{"formula": "Hg2SnSiP4", "sg": "Ama2", "xc": "DFT-r2SCAN", "ΔE relative to the I-4 configuration [meV/atom]": 42.12}